With transition-state theory on optB88-vdW//r2SCAN+rVV10, we obtain for the reaction GeH4 → GeH3* + H* on amorphous HfO2 with 6.7 OH/nm² (in-plane cell area 1.19 nm², pressure of the gas 10 Pa) (remark: r2SCAN+rVV10 missed its lab check on sticking probabilities; one patch of a glass that a learned potential made; with estimated vibrations) a base-10 logarithm of the unimolecular rate constant from the adsorbed state in s⁻¹ at 250 °C of -3.4. With RPBE//r2SCAN+rVV10, we obtain for the etch step (*Ge)2(*GeH)SiF + HF(g) → (*Ge)2SiF2 + *GeH2 (HF breaking the Si-Ge dimer bond; Ge in place of three of the site's Si neighbours) on Si(100)-(2×1) slab fully H-capped at the dimers, one H per dimer atom (cell area 1.18 nm²) (remark: not checked against measurements) an initial-state adsorption energy E_ads (negative values indicate binding) of -0.05 eV and a product energy with respect to the separated reactants of -0.83 eV. With r2SCAN+rVV10//rev-vdW-DF2, we obtain for the reaction Si(CH3)3(N(C(CH3)(NCH3))(CH3))* → Si(CH3)2(N(C(CH3)(NCH3))(CH3))* + CH3* on Ru(0001) (remark: not checked against measurements) a reaction energy with each species adsorbed separately of -1.38 eV. With HSE06 ΔSCF on r2SCAN+rVV10 geometries, we obtain for an Al atom (in C2H5Al; bonded to 2 C, and to 2 O of the surface) of the adsorbed product of the step O-AlMe2* + H → O-AlMe(CH2)* + H2 (earlier: AlMe3 monomer binds at O-H and loses Me as CH4) on α-cristobalite SiO2(101) surface with 4.9 single silanol groups per nm² (at a coverage of 0.61/nm²) (remark: not checked against measurements; the product may have lower forms) an Al 2p3/2 core-level shift vs. Al bonded to 3 C in gas-phase Al(CH3)3 of -0.08 eV. With ωB97X-D3(BJ), we obtain for the post-reaction complex of the ligand exchange Zn(CH3)2 + AlCl3 → Zn(CH3)Cl + Al(CH3)Cl2 in the gas phase (spin multiplicity 1) an entropy relative to the separated reactants at 298 K and 1 bar of -138.5 J/(mol K), a r(Zn–Cl) for the extra bond linking the two reactants of 2.33 Å, a bond order (Mayer) of the additional Zn···Cl bonding interaction between the reactants of 0.54 and a sum of Hirshfeld charges on the atoms of the first reactant of 0.12 e. With r2SCAN, we obtain for an H on metal at an O vacancy holding one H (charge +1) in a-InGaZnO4 obtained at a quenching rate of 3 K ps⁻¹ (remark: such values missed their lab check, which had only other elements; a learned potential made the glass; some sites include a lasting rearrangement of the glass) a size of the quadrupole coupling C_Q of ²H (mean over the 3 sites where it's bonded to 1 In and 1 Ga) of 0.077 MHz and a size of the quadrupole coupling C_Q of ²H (mean over the 5 sites where it's bonded to 1 In and 1 Zn) of 0.047 MHz. Calculations on an In atom (in CH3In; bonded to C, and to 3 Mo of the surface) of reacted InMe3 (split into CH3In (on Mo) and 2 × CH3 (on Mo)) on Mo(110), with half a layer of O in threefold hollows (2×1) (coverage 0.89 per nm²) with PBEsol ΔSCF on r2SCAN+rVV10 geometries (remark: not checked against measurements; other products may be lower) yield a core-level In 3d5/2 binding-energy shift (relative to In bonded to 3 C in gaseous InMe3, after adding the adsorbate-free surface's work function) of -0.84 eV. Calculations on the Σ21 (111) twist grain boundary in fluorite CoSi2 with r2SCAN (remark: not checked against measurements; may include another fault beside the boundary; a lower structure may exist) yield a work of separation relative to the crystal's relaxed free surfaces of 2.26 J m-2.